[LAK on r²SCAN geometries] ZnO (P63mc) at a doping level of 1.2×10²¹ cm⁻³ (2.78% substitution of O by Br), neutral dopants in a periodic supercell, undoped r2SCAN lattice parameters, without SOC (remark: the same calculation in HSE06 missed its lab check): optical effective mass along c (undoped host with as many electrons in rigid bands) = 0.458 m_e, optical effective mass perpendicular to c (undoped host with as many electrons in rigid bands) = 0.475 m_e
[HSE06 on r²SCAN+rVV10 geometries] 2H-MoS₂ (space group P63/mmc) doped with 2.3×10²¹ cm⁻³ rhenium occupying 12.5% of the molybdenum sites, layered bulk, neutral dopants in a periodic supercell, undoped r2SCAN+rVV10 lattice parameters, without SOC (remark: this method missed its lab check): optical effective mass along c (undoped host with as many electrons in rigid bands) = 1.24 m_e, optical effective mass perpendicular to c (undoped host with as many electrons in rigid bands) = 0.636 m_e
[HSE06 on r²SCAN geometries] InGaZnO4 (R3m) with Y on 25% of the Zn sites (3.1×10²¹ cm⁻³), crystal with Ga and Zn in separate layers, periodic array of neutral dopants, at the undoped r2SCAN lattice, no spin-orbit coupling (remark: this method missed its lab check): optical effective mass along c (undoped host with as many electrons in rigid bands) = 1.05 m_e, optical effective mass perpendicular to c (undoped host with as many electrons in rigid bands) = 0.532 m_e
[TASK on r²SCAN geometries] Si3Ge (P-4m2) with As on 12.5% of the Ge sites (1.5×10²¹ cm⁻³), ordered alloy, periodic array of neutral dopants, at the undoped r2SCAN lattice, no spin-orbit coupling (remark: the same calculation in HSE06 missed its lab check): optical effective mass along c (undoped host with as many electrons in rigid bands) = 0.487 m_e, optical effective mass perpendicular to c (undoped host with as many electrons in rigid bands) = 0.438 m_e
[r²SCAN] 4H-SiC (P63mc) with P on 1.56% of the C sites (7.6×10²⁰ cm⁻³), periodic array of neutral dopants, site beside 4 Si (hexagonal), at the undoped r2SCAN lattice, site symmetry 3m, no spin-orbit coupling (remark: the same calculation in HSE06 missed its lab check; another form is close in energy, and other methods may prefer it): optical effective mass along c (undoped host with as many electrons in rigid bands) = 0.556 m_e, optical effective mass perpendicular to c (undoped host with as many electrons in rigid bands) = 0.375 m_e
[r²SCAN] ZnO (P63mc) with Br on 6.25% of the O sites (2.6×10²¹ cm⁻³), periodic array of neutral dopants, at the undoped r2SCAN lattice, no spin-orbit coupling (remark: the same calculation in HSE06 missed its lab check): optical effective mass along c (undoped host with as many electrons in rigid bands) = 0.570 m_e, optical effective mass perpendicular to c (undoped host with as many electrons in rigid bands) = 0.592 m_e
[LAK on r²SCAN geometries] 4H-SiC (P63mc) with Al on 0.781% of the Si sites (3.8×10²⁰ cm⁻³), periodic array of neutral dopants, site beside 4 C (hexagonal), at the undoped r2SCAN lattice, site symmetry 3m, no spin-orbit coupling (remark: the same calculation in HSE06 missed its lab check; another form is close in energy, and other methods may prefer it): optical effective mass along c (undoped host with as many holes in rigid bands) = 1.18 m_e, optical effective mass perpendicular to c (undoped host with as many holes in rigid bands) = 1.17 m_e
[r²SCAN] P42/mnm phase of SnO₂ containing 1.7×10²¹ fluorine atoms per cm³ in place of 3.12% of its oxygen atoms, neutral dopants in a periodic supercell, undoped r2SCAN lattice parameters, without SOC (remark: the same calculation in HSE06 missed its lab check): optical effective mass along c (undoped host with as many electrons in rigid bands) = 0.399 m_e, optical effective mass perpendicular to c (undoped host with as many electrons in rigid bands) = 0.489 m_e
[r²SCAN] 4H-SiC (P63mc) with N on 0.781% of the C sites (3.8×10²⁰ cm⁻³), periodic array of neutral dopants, site beside 4 Si (hexagonal), at the undoped r2SCAN lattice, site symmetry 3m, no spin-orbit coupling (remark: the same calculation in HSE06 missed its lab check; another form is close in energy, and other methods may prefer it): optical effective mass along c (undoped host with as many electrons in rigid bands) = 0.450 m_e, optical effective mass perpendicular to c (undoped host with as many electrons in rigid bands) = 0.389 m_e
[r²SCAN] GaN (space group P6_3mc) doped with 6.1×10²⁰ cm⁻³ of Se replacing 1.39% of the N atoms, neutral dopants in a periodic supercell, undoped r2SCAN lattice parameters, without SOC (remark: the same calculation in HSE06 missed its lab check): optical effective mass along c (undoped host with as many electrons in rigid bands) = 0.343 m_e, optical effective mass perpendicular to c (undoped host with as many electrons in rigid bands) = 0.386 m_e
[HSE06 on r²SCAN geometries] Si₃Ge:B (P-4m2, 4.17% of Si sites, [B] = 1.5×10²¹ cm⁻³), ordered alloy, periodic array of neutral dopants, site beside 4 Si, at the undoped r2SCAN lattice, site symmetry -42m, no spin-orbit coupling (remark: this method missed its lab check; another form is close in energy, and other methods may prefer it): optical effective mass along c (undoped host with as many holes in rigid bands) = 0.374 m_e, optical effective mass perpendicular to c (undoped host with as many holes in rigid bands) = 0.375 m_e
[r²SCAN] Si3Ge (P-4m2) with Al on 3.12% of the Ge sites (3.8×10²⁰ cm⁻³), ordered alloy, periodic array of neutral dopants, at the undoped r2SCAN lattice, no spin-orbit coupling (remark: the same calculation in HSE06 missed its lab check): optical effective mass along c (undoped host with as many holes in rigid bands) = 0.322 m_e, optical effective mass perpendicular to c (undoped host with as many holes in rigid bands) = 0.325 m_e
[LAK on r²SCAN+rVV10 geometries] 2H-WS2 (P63/mmc) with Ta on 2% of the W sites (3.7×10²⁰ cm⁻³), bulk layered crystal, periodic array of neutral dopants, at the undoped r2SCAN+rVV10 lattice, no spin-orbit coupling (remark: the same calculation in HSE06 missed its lab check): optical effective mass along c (undoped host with as many holes in rigid bands) = 0.753 m_e, optical effective mass perpendicular to c (undoped host with as many holes in rigid bands) = 0.665 m_e
[LAK on r²SCAN geometries] Sb-doped Si₃Ge (P-4m2, 2.08% of Si sites substituted, 7.5×10²⁰ cm⁻³), ordered alloy, periodic array of neutral dopants, site beside 2 Si and 2 Ge, at the undoped r2SCAN lattice, site symmetry mm2, no spin-orbit coupling (remark: the same calculation in HSE06 missed its lab check; another form is close in energy, and other methods may prefer it): optical effective mass along c (undoped host with as many electrons in rigid bands) = 0.439 m_e, optical effective mass perpendicular to c (undoped host with as many electrons in rigid bands) = 0.465 m_e
[TASK on r²SCAN geometries] InGaZnO₄:H (R3m, 6.25% substitution on the O site, [H] = 3.1×10²¹ cm⁻³), crystal with Ga and Zn in separate layers, periodic array of neutral dopants, site beside 1 Ga and 3 Zn, at the undoped r2SCAN lattice, no spin-orbit coupling (remark: the same calculation in HSE06 missed its lab check): optical effective mass along c (undoped host with as many electrons in rigid bands) = 1.07 m_e, optical effective mass perpendicular to c (undoped host with as many electrons in rigid bands) = 0.549 m_e
[LAK on r²SCAN geometries] R3m InGaZnO₄ with H substituted for 1.56% of the O atoms (7.7×10²⁰ cm⁻³), crystal with Ga and Zn in separate layers, periodic array of neutral dopants, site beside 1 Ga and 3 Zn, at the undoped r2SCAN lattice, no spin-orbit coupling (remark: the same calculation in HSE06 missed its lab check): optical effective mass along c (undoped host with as many electrons in rigid bands) = 0.400 m_e, optical effective mass perpendicular to c (undoped host with as many electrons in rigid bands) = 0.391 m_e
[TASK on r²SCAN geometries] SnO2 (P42/mnm) with Br on 3.12% of the O sites (1.7×10²¹ cm⁻³), periodic array of neutral dopants, at the undoped r2SCAN lattice, site symmetry m, no spin-orbit coupling (remark: the same calculation in HSE06 missed its lab check; another form is close in energy, and other methods may prefer it): optical effective mass along c (undoped host with as many electrons in rigid bands) = 0.406 m_e, optical effective mass perpendicular to c (undoped host with as many electrons in rigid bands) = 0.490 m_e
[LAK on r²SCAN+rVV10 geometries] 2H-WS2 (P63/mmc) with V on 4.17% of the W sites (7.7×10²⁰ cm⁻³), bulk layered crystal, periodic array of neutral dopants, at the undoped r2SCAN+rVV10 lattice, no spin-orbit coupling (remark: the same calculation in HSE06 missed its lab check): optical effective mass along c (undoped host with as many holes in rigid bands) = 0.933 m_e, optical effective mass perpendicular to c (undoped host with as many holes in rigid bands) = 0.716 m_e
[TASK on r²SCAN+rVV10 geometries] Nb-substituted 2H-WSe₂ (P63/mmc, 2% of W replaced, N_Nb = 3.2×10²⁰ cm⁻³), layered bulk, neutral dopants in a periodic supercell, undoped r2SCAN+rVV10 lattice parameters, without SOC (remark: the same calculation in HSE06 missed its lab check): optical effective mass along c (undoped host with as many holes in rigid bands) = 0.917 m_e, optical effective mass perpendicular to c (undoped host with as many holes in rigid bands) = 0.777 m_e
[LAK on r²SCAN geometries] GaN (P63mc) at a doping level of 2.7×10²¹ cm⁻³ (6.25% substitution of Ga by Mg), neutral dopants in a periodic supercell, undoped r2SCAN lattice parameters, without SOC (remark: the same calculation in HSE06 missed its lab check): optical effective mass along c (undoped host with as many holes in rigid bands) = 1.44 m_e, optical effective mass perpendicular to c (undoped host with as many holes in rigid bands) = 1.46 m_e
[TASK on r²SCAN geometries] InGaZnO₄:Sn (R3m, 25% substitution on the In site, [Sn] = 3.1×10²¹ cm⁻³), gallium and zinc occupying different crystal layers, neutral dopant superlattice, r2SCAN cell parameters of the undoped host, SOC excluded (remark: the same calculation in HSE06 missed its lab check): optical effective mass along c (undoped host with as many electrons in rigid bands) = 1.07 m_e, optical effective mass perpendicular to c (undoped host with as many electrons in rigid bands) = 0.549 m_e
[r²SCAN] 4H-SiC (P63mc) with P on 2.78% of the Si sites (1.3×10²¹ cm⁻³), periodic array of neutral dopants, site beside 4 C (quasi-cubic), at the undoped r2SCAN lattice, site symmetry 3m, no spin-orbit coupling (remark: the same calculation in HSE06 missed its lab check; another form is close in energy, and other methods may prefer it): optical effective mass along c (undoped host with as many electrons in rigid bands) = 0.694 m_e, optical effective mass perpendicular to c (undoped host with as many electrons in rigid bands) = 0.376 m_e
[TASK on r²SCAN geometries] ZnO (P63mc) at a doping level of 2.6×10²¹ cm⁻³ (6.25% substitution of Zn by Mo), neutral dopants in a periodic supercell, undoped r2SCAN lattice parameters, without SOC (remark: the same calculation in HSE06 missed its lab check; dopant states pin the Fermi level, so the carrier count is an estimate): optical effective mass along c (undoped host with as many electrons in rigid bands) = 0.499 m_e, optical effective mass perpendicular to c (undoped host with as many electrons in rigid bands) = 0.521 m_e
[r²SCAN] SnO2 (P42/mnm) with Cl on 1.56% of the O sites (8.6×10²⁰ cm⁻³), periodic array of neutral dopants, at the undoped r2SCAN lattice, site symmetry mm2, no spin-orbit coupling (remark: the same calculation in HSE06 missed its lab check; another form is close in energy, and other methods may prefer it): optical effective mass along c (undoped host with as many electrons in rigid bands) = 0.332 m_e, optical effective mass perpendicular to c (undoped host with as many electrons in rigid bands) = 0.405 m_e